At the HSE06 hybrid DFT level, hexagonal Ba$_{5}$Ga$_{2}$Al$_{3}$Sn (space group P$\bar{6}$m2) (remark: doubtful) shows a density of states N(E) averaged over approximately E$_{F}$ ± 0.4 eV of 0.278 states/eV per atom.

At the GGA-PBEsol level, a substitutional P impurity at the As site (site 2 of 3) in monoclinic InAl$_{5}$N$_{3}$As$_{3}$ (space group Cm) (1 of 9 replaced) shows a density of states N(E) averaged over approximately E$_{F}$ ± 0.4 eV of 0.071 states/eV per atom.

According to GGA-PBEsol, Ni substituting for Co (site 2 of 2) in Rh3Co4 (space group I4/mmm) (1 in 20) has a density of states N(E) averaged over approximately E$_{F}$ ± 0.4 eV of 1.385 states/eV per atom, a DOS spin polarization near E$_{F}$ of -16.55 %, a total spin moment m$_{s}$ of the cell of 36.34 μ_B and a largest atomic spin magnetic moment of 1.747 μ_B.

According to GAM, N substituting for O (next to 4 Lu) in Lu2Ir2O7 (space group Fd-3m) (1 in 28) has a density of states N(E) averaged over approximately E$_{F}$ ± 0.4 eV of 0.502 states/eV per atom.

According to HSE06 hybrid DFT, a substitutional Rb impurity at the Ra site in monoclinic RaAs$_{3}$ (space group C2/m) (1 of 8 replaced) has a density of states N(E) averaged over approximately E$_{F}$ ± 0.4 eV of 0.100 states/eV per atom.

At the r2SCAN meta-GGA level, a substitutional Li impurity at the Zn site in tetragonal Ir$_{3}$CuZn$_{4}$ (space group I4/mmm) (with 25% lithium) shows a density of states N(E) averaged over approximately E$_{F}$ ± 0.4 eV of 0.527 states/eV per atom.

At the rVV10 level, a substitutional Br impurity at the Te site (next to 1 Pt and 2 Sn) in monoclinic SnPtS$_{2}$Te$_{2}$ (space group Pm) (1 of 8 replaced) shows a density of states N(E) averaged over approximately E$_{F}$ ± 0.4 eV of 0.329 states/eV per atom.

At the r²SCAN+rVV10 level, rhombohedral Ti$_{3}$Ni$_{4}$ (space group R$\bar{3}$) shows a density of states N(E) averaged over approximately E$_{F}$ ± 0.4 eV of 0.780 states/eV per atom.